Computed values

trigonal Na₂Ta₆B₃S₆ (No. 162) by DFT (r2SCAN) -> magnetic moment per atom 0.00 Bohr magnetons per atom